DFT results

* ZrCoNiAl (F-43m, no. 216): GGA-PBE net moment 0.0 μB per atom
* CaCdSn (F-43m, no. 216): r²SCAN net moment 0.0 μB per atom